Simulation summary

Compound & Symmetry & Case & Functional & Remark & Result & measured \\
\hline
Y2MnNi4As3 & P-4m2 & - & DFT-r2SCAN & - & near-Fermi-level density of states (DOS, window half-width ≈ 0.2 eV) 0.532 states/eV per atom; spin polarisation of the electronic states near the Fermi level 9.73 %; highest spin magnetic moment among all atomic sites 3.659 μ_B & - \\
Nb$_{2}$VSiGe$_{5}$ & C2 & - & DFT-PBEsol & - & near-Fermi-level density of states (DOS, window half-width ≈ 0.2 eV) 0.468 states/eV per atom; Hill-averaged shear modulus G$_{H}$ 120.1 GPa; Hill-averaged Young's modulus 288.2 GPa; Hill-averaged Poisson ratio 0.200; isotropic aggregate V$_{P}$ 6.460 km s⁻¹; transverse sound velocity v$_{t}$ of the polycrystalline aggregate 3.957 km s⁻¹ & - \\
Co3CeB2 & P6/mmm & +2% (0001) biaxial strain & PBEsol+SOC & - & near-Fermi-level density of states (DOS, window half-width ≈ 0.2 eV) 0.742 states/eV per atom & - \\
L12 trinickel silicide & - & +2% biaxial strain in the (110) plane, other dimensions held & MS-PBEl & - & near-Fermi-level density of states (DOS, window half-width ≈ 0.2 eV) 0.584 states/eV per atom; average Fermi velocity 1.573 10⁵ m/s; energy difference ΔE with respect to the unstrained lattice 14.21 meV/atom; mean in-plane stress (negative in compression) 10.29 GPa & - \\
perovskite-type ScRh$_{3}$B & - & - & DFT-HSE06 & - & near-Fermi-level density of states (DOS, window half-width ≈ 0.2 eV) 0.488 states/eV per atom & - \\
Fe2WCSn & P4/mmm & +2% biaxial strain in the (001) plane, other dimensions held & DFT-HSE06 & - & near-Fermi-level density of states (DOS, window half-width ≈ 0.2 eV) 0.281 states/eV per atom; spin polarisation of the electronic states near the Fermi level -76.69 %; highest spin magnetic moment among all atomic sites 2.538 μ_B & - \\
V$_{4}$WC$_{4}$P & R-3m & - & r2SCAN+rVV10 & - & near-Fermi-level density of states (DOS, window half-width ≈ 0.2 eV) 0.697 states/eV per atom & - \\
Sc$_{4}$GaSeS$_{2}$ & P2/m & - & DFT (LDA) & - & near-Fermi-level density of states (DOS, window half-width ≈ 0.2 eV) 0.434 states/eV per atom & - \\
Ti$_{2}$FeIr$_{2}$CuGa$_{2}$ & P-4m2 & -1.5% biaxial strain in the (001) plane, other dimensions held & BEEF-vdW & - & near-Fermi-level density of states (DOS, window half-width ≈ 0.2 eV) 0.474 states/eV per atom; spin polarisation of the electronic states near the Fermi level 20.72 %; highest spin magnetic moment among all atomic sites 1.403 μ_B & - \\
YPd5Al2 & I4/mmm & - & LAK & - & near-Fermi-level density of states (DOS, window half-width ≈ 0.2 eV) 0.264 states/eV per atom & - \\
D022 VPt$_{3}$ & - & -3% uniaxial strain along [001] & WC & - & near-Fermi-level density of states (DOS, window half-width ≈ 0.2 eV) 0.958 states/eV per atom; average Fermi velocity 2.882 10⁵ m/s; spin polarisation of the electronic states near the Fermi level 26.79 %; highest spin magnetic moment among all atomic sites 0.418 μ_B & unstrained VPt3 (phase not stated): ordered moment 1 μB (for V, 1.7 K, atomically ordered) \\
intermetallic Ni$_{4}$CuSn & C2/m & - & v2-sregTM & - & near-Fermi-level density of states (DOS, window half-width ≈ 0.2 eV) 0.813 states/eV per atom & - \\
intermetallic PuIn$_{3}$ & Pm-3m & - & DFT-HSE06 & not the ground state & near-Fermi-level density of states (DOS, window half-width ≈ 0.2 eV) 1.419 states/eV per atom; spin polarisation of the electronic states near the Fermi level 63.88 %; highest spin magnetic moment among all atomic sites 5.233 μ_B & - \\
intermetallic HfPdCoGa & F-43m & - & optB88-vdW & - & near-Fermi-level density of states (DOS, window half-width ≈ 0.2 eV) 0.759 states/eV per atom; average Fermi velocity 3.397 10⁵ m/s; spin polarisation of the electronic states near the Fermi level -13.76 %; highest spin magnetic moment among all atomic sites 0.389 μ_B & - \\
intermetallic CeNiCd & P-62m & - & r2SCAN+rVV10 & - & near-Fermi-level density of states (DOS, window half-width ≈ 0.2 eV) 1.368 states/eV per atom & - \\
Nb2TaN3 & I4/mmm & - & LAK & - & near-Fermi-level density of states (DOS, window half-width ≈ 0.2 eV) 0.411 states/eV per atom & - \\
intermetallic W$_{5}$Cu & P4/mmm & - & BEEF-vdW & - & near-Fermi-level density of states (DOS, window half-width ≈ 0.2 eV) 0.610 states/eV per atom & - \\
intermetallic CaCu$_{4}$In & F-43m & - & WC & - & near-Fermi-level density of states (DOS, window half-width ≈ 0.2 eV) 0.460 states/eV per atom & - \\
intermetallic Nb$_{5}$Au & C2/m & - & DFT-HSE06 & - & near-Fermi-level density of states (DOS, window half-width ≈ 0.2 eV) 0.726 states/eV per atom & - \\
magnesium hafnium nitride MgHf$_{2}$N & R-3m & started as R-3m & DFT-HSE06 & - & near-Fermi-level density of states (DOS, window half-width ≈ 0.2 eV) 0.382 states/eV per atom; average Fermi velocity 5.273 10⁵ m/s & - \\
intermetallic Nb$_{2}$Ir$_{3}$Zn & P4/mmm & on the lattice of Mn2Ir3Zn & DFT-PBEsol & - & near-Fermi-level density of states (DOS, window half-width ≈ 0.2 eV) 0.705 states/eV per atom & - \\
intermetallic VMnIrRh & Pmmm & - & DFT (LDA) & - & near-Fermi-level density of states (DOS, window half-width ≈ 0.2 eV) 0.846 states/eV per atom; average Fermi velocity 4.280 10⁵ m/s; spin polarisation of the electronic states near the Fermi level -21.35 %; highest spin magnetic moment among all atomic sites 1.766 μ_B & - \\
strontium iridium oxide Sr$_{6}$IrO & P-31m & +0.8% uniaxial strain along [0001] & DFT-r2SCAN & - & near-Fermi-level density of states (DOS, window half-width ≈ 0.2 eV) 0.629 states/eV per atom; energy difference ΔE with respect to the unstrained lattice 0.509 meV/atom; uniaxial stress σ (positive in tension) 0.476 GPa & - \\
intermetallic Hf$_{2}$IrGa$_{3}$ & R-3m & - & DFT-r2SCAN & - & near-Fermi-level density of states (DOS, window half-width ≈ 0.2 eV) 0.459 states/eV per atom & - \\